{"formula": "isolated neutral Ga–Ru atom pair", "case": "lowest-energy electronic solution found, vs. two non-interacting atoms", "xc": "scalar-relativistic CCSD(T)", "remark": "not checked against measurements", "potential energy of interaction with the atoms 0.9 Å apart [eV]": 226.8, "potential energy of interaction with the atoms 1 Å apart [eV]": 143.2, "potential energy of interaction with the atoms 1.1 Å apart [eV]": 90.74, "potential energy of interaction with the atoms 1.3 Å apart [eV]": 36.12, "potential energy of interaction with the atoms 1.4 Å apart [eV]": 22.30, "potential energy of interaction with the atoms 1.5 Å apart [eV]": 13.06}
{"formula": "W(110)/Cu(111) (bcc/fcc) contact with an interlayer of 15.1 O atoms per nm²", "case": "layers listed bottom to top, 14:18 commensurate supercell, up to 1.3% strain, close-packed directions misaligned by 6° between successive crystals", "xc": "PBEsol + SOC + Landauer transport", "remark": "the same calculation in r2SCAN missed its lab check on sharp joins of pure metals; an idealized interface", "specific resistance (resistance × area) [fΩ m²]": 5.37, "average probability that an electron coming from the lower W is reflected [%]": 79.4, "mean reflection coefficient for electrons arriving from the top Cu layer [%]": 86.2, "areal Landauer conductance [×10¹⁵ S/m²]": 0.1541}
{"formula": "CH3C(CH3)NH/Mo(110) adsorption system", "xc": "r²SCAN+rVV10//rev-vdW-DF2", "remark": "the same calculation in rev-vdW-DF2 missed its lab check on binding energies", "harmonic ΔG_ads at 200 °C, 10 Pa [eV]": -0.93, "harmonic ΔG_ads at 300 °C, 10 Pa [eV]": -0.65, "harmonic ΔG_ads at 400 °C, 10 Pa [eV]": -0.37}
{"formula": "fluorinated (110) face of rutile-phase SnO2 with, per square nanometer, 4.7 terminal and 4.7 bridging fluorine atoms and an additional 4.7 adsorbed HF", "case": "surface unit cell of 1.29 nm²", "xc": "r²SCAN+rVV10", "remark": "a rebuilt layer, which a real surface needn't reach; from a provisional projection; sensitive to the slab's thickness", "initial-state average ICOHP of the back bonds to Sn left unbroken, for surface O that gains 1 added H neighbours [eV]": -4.96, "mean ICOHP of the intact O–Sn back bonds after modification, for surface O bonded to 1 added H [eV]": -4.58}
{"formula": "InGaZnO4 with an amorphous structure", "case": "O atom (bonded to 1 In, 1 Ga and 1 Zn; 3.99 Å from the defect) at an O vacancy (charge 0; the missing O was bonded to 2 Ga and 1 Zn; nearest metals In at 2.1 Å, Zn at 2.1 Å, Ga at 2.2 Å, Ga at 2.9 Å and In at 3.2 Å)", "xc": "HSE06 on r²SCAN geometries", "remark": "such values missed their lab check; a learned potential made the glass", "¹⁷O NMR quadrupolar coupling parameter C_Q [MHz]": 4.94}
{"formula": "atomically smooth, adsorbate-free Ru2Al3(110) with the Os2Al3 structure", "case": "surface cell area 155 Å²", "xc": "LAK + Boltzmann transport", "remark": "the same calculation in r2SCAN missed its lab check on pure metals", "1 - p (0 for a specular surface)": 0.407, "surface-scattering contribution to the resistivity–thickness product per surface, thick-film limit, averaged over current directions [μΩ cm nm]": 20.90, "excess resistivity × film thickness per surface, thick-film limit, for current flow along [1-10] [μΩ cm nm]": 14.03, "excess resistivity × film thickness per surface, thick-film limit, for current flow along [001] [μΩ cm nm]": 27.78, "diffuse scattering fraction 1 - p before relaxation (0 for specular scattering)": 0.424, "(ρ_film − ρ_0)·t/2 for a thick film with two identical, totally diffuse surfaces [μΩ cm nm]": 51.29}
{"formula": "adlayer of iPr-dad on Ni/Si-terminated NiSi(111)", "case": "1.54 nm² cell, iPr-dad: 1,4-diisopropyl-1,4-diazabutadiene", "xc": "optB88-vdW//rev-vdW-DF2", "remark": "not checked against measurements; the surface itself rearranges; a forced packing, past saturation", "mean adsorption energy per adsorbate at 3.2 per nm² (negative values mean binding) [eV]": -0.16}
{"formula": "platinum replacing one aluminum atom in the outermost layer of the (110) surface of CoAl terminated by aluminum and cobalt", "xc": "rev-vdW-DF2", "remark": "this method missed its lab check on pure metals", "E_f(Pt_Al) with respect to solid Pt and Al [eV]": 1.15}
{"formula": "second intermediate in the aqueous cleavage of the Si-O bond of SiF3-OSi(CH3)3 (a cluster model of a silylated oxide or low-k film) by acid hydrolysis with H3O⁺", "case": "3 further explicit waters, etchant at 1 mol/L, associative path; at this point: adduct", "xc": "B3LYP-D4/C-PCM", "Si–O(leaving group) distance [Å]": 1.674}
{"formula": "alpha-quartz SiO2", "case": "P–N complex (P_{Si}–N_{O}), charge -1, spin 1/2, about C1 symmetry, nucleus: P with 1 N at 1.56 Å and 3 O at 1.65 to 1.79 Å, part of the defect and with the most spin", "xc": "HSE06", "remark": "this charge is never the stable one; the isotropic part lacks core polarization", "isotropic ³¹P hyperfine coupling constant [MHz]": 2833, "b(³¹P) (A∥ = a + 2b) [MHz]": 138}
{"formula": "HI on Si-terminated HfSi(210) (b < c < a setting)", "xc": "rev-vdW-DF2", "remark": "this method missed its lab check", "E_ads (negative if bound) [eV]": -0.74}
{"formula": "Al(CH3)3Cl adsorbed on the Al-terminated RuAl(100) surface", "xc": "rev-vdW-DF2", "remark": "this method missed its lab check; an adsorbate has partly split", "formation energy taking Al(s), CH4(g), HCl(g) and H2(g) as the reference states [eV]": -1.34}
{"formula": "CuCl2(001)", "case": "reaction Cu(CH3CN)* + 2 Cl* → Cu vacancy + CuCl2(CH3CN)(g) at a top Cu atom (originally bonded to 4 Cl), 1.67 nm² cell", "xc": "HSE06-D3(BJ)//r²SCAN+rVV10", "remark": "not checked against measurements; a lower magnetic state may exist; a state may be metastable; another spin state is close in energy; includes a change of distant moments; its electronic state is in doubt", "energy to desorb the etch product [eV]": 2.25}
{"formula": "bare Cu(111)", "case": "Cl atom (bonded to Si) of intact adsorbed SiH3Cl, coverage 1.14 per nm²", "xc": "r²SCAN ΔSCF on r²SCAN+rVV10 geometries", "remark": "its lab check passed, but had no case like this; at best metastable, as a reacted form is lower", "Cl 2p3/2 XPS peak position on a Fermi-referenced binding-energy scale calibrated with one measured line [eV]": 199.14}
{"formula": "amorphous In-Ga-Zn oxide (In:Ga:Zn = 4:1:1)", "case": "In atom (bonded to 5 O and 1 H; to 6 O without the defect; 2.13 Å from the defect) at an O vacancy holding two H (charge 0; as two H on metals; the missing O was bonded to 2 In, 1 Ga and 1 Zn; nearest metals Ga at 2.0 Å, In at 2.4 Å, Zn at 2.4 Å, In at 2.5 Å and In at 3.2 Å)", "xc": "r2SCAN", "remark": "not checked against measurements; a learned potential made the glass; with the core hole its sign may differ", "initial-state ΔBE(In 1s) vs. the In mean in the defect-free film [eV]": -0.07, "In 1s BE shift (initial state only, same atom, defective minus pristine) [eV]": 0.34}
{"formula": "polar o-phase (Pca21) ZrO2 (100) film with 6 layers of metal ions and vacuum on both sides", "case": "polar c direction, ε_∥ = +3% (biaxial), both faces bare", "xc": "r²SCAN+rVV10", "remark": "not checked against measurements; it may have no barrier to the lower form; only metastable", "ratio of mid-film to bulk polar displacement along the bulk polar direction [%]": 71, "in-plane cation–anion polar displacement magnitude δ_∥ at the film center [Å]": 0.194, "magnitude of the cation off-centring relative to the anions, perpendicular to the surface, at the centre of the film [Å]": 0.003}
{"formula": "8-formula-unit anatase TiO2 cell containing 2 La_Ti and 1 oxygen vacancy (V_O)", "case": "stress-free P1 structure, lowest-energy arrangement identified, parent anatase axes, a ≤ b", "xc": "PBEsol on r²SCAN+rVV10 geometries", "remark": "not checked against measurements; the anatase cell is probably only metastable; the anatase cell is partly reconstructed", "average titanium Born charge along a [e]": 5.43, "avg. Ti Born effective charge (BEC, bb component) [e]": 4.78, "mean Z*_cc(Ti) [e]": 4.70, "average lanthanum Born charge along a [e]": 4.63, "avg. La Born effective charge (BEC, bb component) [e]": 4.25, "mean Z*_cc(La) [e]": 4.76}
{"formula": "second transition state in the aqueous cleavage of the Si-O bond of Si(CH3)2(CH2OC(O)(C(CH3)(=CH2)))-OCH3 by acid hydrolysis with H3O⁺", "case": "3 further explicit waters, etchant at 1 mol/L, associative path; at this point: Si-O breaks and H transfer", "xc": "ωB97M-V/SMD//B3LYP-D4", "Si-O Wiberg bond order (bond to the leaving group)": 0.13, "intrinsic atomic orbital partial charge on the central silicon atom [e]": 1.51, "net atomic charge of the leaving O from IAO population analysis [e]": -0.61}
{"formula": "bare TiN(100) surface", "case": "bis(ethylbenzene)molybdenum adsorbed on a full inhibitor layer of butanal (bound by butanal → C4H7O* + ½ H2; 5.6 per nm²), surface cell area 1.78 nm², p = 10 Pa", "xc": "transition-state theory on optB88-vdW//r²SCAN+rVV10", "remark": "not checked against measurements; its electronic state is in doubt; with estimated vibrations", "log10 of the fractional coverage of physisorbed or chemisorbed intact molecules in equilibrium with the gas at 250 °C, not counting reactions": -6.4}
{"formula": "dissociative electron attachment to gas-phase SbCl2I yielding SbCl2⁻ + I", "xc": "PBE0-D3(BJ)//ωB97X-D3(BJ)", "remark": "not checked against measurements; a ground state's spin is unsure", "thermodynamic threshold energy at 0 K [eV]": 0.41}
{"formula": "amorphous InGaO_x (In/Ga = 1/5)", "case": "Ga atom (bonded to 4 O; 2.75 Å from the defect) at an O vacancy (charge +2; the missing O was bonded to 4 Ga; nearest metals Ga at 2.2 Å, Ga at 2.2 Å, Ga at 2.5 Å, Ga at 2.7 Å and Ga at 3.5 Å)", "xc": "LAK on r²SCAN geometries", "remark": "such values missed their lab check; a learned potential made the glass", "gallium-71 quadrupolar coupling C_Q [MHz]": 18.2}
{"formula": "α-Al2O3", "sg": "R-3c", "case": "Cl on O's site next to a vacancy of O, in the lowest form on its migration path", "xc": "DD-r²SCAN", "remark": "a rival form or path lies close; not checked against measurements", "charge-state +1 relaxation volume, Fermi level pinned to the valence band edge [Å^3]": 9.6, "trace of the relaxation volume tensor for q = +1, E_F at the CBM [Å^3]": 17.6}
{"formula": "β-Si3N4(10-10) termination carrying 4.5 NH2 + 4.5 NH per nm²", "case": "adsorbed product of the step N-H* + SiMe3(NMe2) → N-SiMe3* + HNMe2, surface coverage 0.76 nm⁻²", "xc": "r²SCAN on r²SCAN+rVV10 geometries", "remark": "the product may have lower forms", "ΔE_vac relative to the adsorbate-free surface [eV]": 0.00}
{"formula": "ZrO2:(Y,Ta) in the polar Pca2₁ phase, on 3.12% and 3.12% of cation sites respectively", "case": "fully relaxed, single Zr30YTaO64 SQS", "xc": "LDA", "remark": "not checked against measurements", "orientationally averaged ε_∞": 5.49}
{"formula": "Pt in place of one Al atom in the top plane of the Al/Ni-terminated NiAl(110) surface", "xc": "BEEF-vdW on rescaled rev-vdW-DF2 geometries", "remark": "the same calculation in rev-vdW-DF2 missed its lab check on pure metals", "E_f(Pt_Al) with respect to solid Pt and Al [eV]": 0.66, "seg. energy (ref. like site at depth 4.2 Å, negative favors this site) [eV]": -0.02}
{"formula": "amorphous InGaO_x (In/Ga = 2/1)", "case": "O atom (bonded to 3 In and 1 Ga; to 2 In and 1 Ga without the defect; 2.71 Å from the defect) at an O vacancy holding one H (charge -1; as H on metal; the missing O was bonded to 3 In and 1 Ga; nearest metals In at 1.7 Å, Ga at 2.2 Å, In at 2.2 Å, Ga at 2.5 Å and Ga at 3.5 Å)", "xc": "HSE06 on r²SCAN geometries", "remark": "such values missed their lab check; a learned potential made the glass; metals trap two of the electrons, and in HSE06 such forms are almost never as stable as charge +1; the sign means little, as η is near 1", "¹⁷O NMR quadrupolar coupling parameter C_Q [MHz]": 2.00}
{"formula": "an isolated pair of neutral Pd and Au atoms", "case": "lowest electronic state found, relative to the separate atoms", "xc": "scalar-relativistic r²SCAN", "remark": "not checked against measurements", "potential energy of interaction with the atoms 1.5 Å apart [eV]": 29.58, "potential energy of interaction with the atoms 1.6 Å apart [eV]": 18.07, "potential energy of interaction with the atoms 1.8 Å apart [eV]": 5.556, "potential energy of interaction with the atoms 2 Å apart [eV]": 0.350, "potential energy of interaction with the atoms 2.2 Å apart [eV]": -1.585, "potential energy of interaction with the atoms 2.4 Å apart [eV]": -2.096}
{"formula": "CH3CH2CH adsorbed on Si-terminated C49-TiSi2(021) (axes a < c < b)", "xc": "r²SCAN+rVV10//rev-vdW-DF2", "remark": "the same calculation in rev-vdW-DF2 missed its lab check", "ΔE_form (ref. CH4(g) and H2(g)) [eV]": 2.02}
{"formula": "AlH3I adsorbed on the Al-terminated Al3Ta(110) surface", "xc": "r²SCAN+rVV10//rev-vdW-DF2", "remark": "the same calculation in rev-vdW-DF2 missed its lab check", "formation energy w.r.t. Al(s) + HI(g) + H2(g) [eV]": -2.62}
{"formula": "diamond (C)", "case": "substitutional vanadium impurity, charge state -1, 2 unpaired electrons, free-carrier scattering neglected, defect concentration 1 × 10²⁰ cm⁻³", "xc": "r²SCAN + T-matrix and Boltzmann transport", "remark": "this method missed its lab check on dopants that give free carriers; leaves out scattering by the defect's spin or reorientation", "average defect scattering rate of 4 THz phonons from mass contrast alone [ns⁻¹]": 0.55, "average defect scattering rate of 6 THz phonons from mass contrast alone [ns⁻¹]": 3.9, "average defect scattering rate of 8 THz phonons from mass contrast alone [ns⁻¹]": 22, "average defect scattering rate of 12 THz phonons from mass contrast alone [ns⁻¹]": 350, "average defect scattering rate of 16 THz phonons from mass contrast alone [ns⁻¹]": 99, "average defect scattering rate of 24 THz phonons from mass contrast alone [ns⁻¹]": 73}
{"formula": "Si", "sg": "Fd-3m", "case": "uniaxial deformation normal to the (111) planes, Poisson effect suppressed", "xc": "PBEsol", "Cauchy stress at 1.2% tensile strain [GPa]": 2.26, "Cauchy stress at 3% tensile strain [GPa]": 5.45, "Cauchy stress at 6% tensile strain [GPa]": 10.2, "Cauchy stress at 9% tensile strain [GPa]": 14.1, "Cauchy stress at 12% tensile strain [GPa]": 17.2, "Cauchy stress at 15% tensile strain [GPa]": 19.2}
{"formula": "h-BN-like Al0.67Sc0.33N with 6.25% Ge and 2.08% compensating vacancies on the cation sublattice, constrained to be planar", "case": "fully relaxed, single Al28Sc16Ge3N48 SQS", "xc": "r²SCAN+rVV10", "remark": "the same calculation in HSE06 missed its lab check", "calculated E_gap (counting any defect levels) [eV]": 2.32}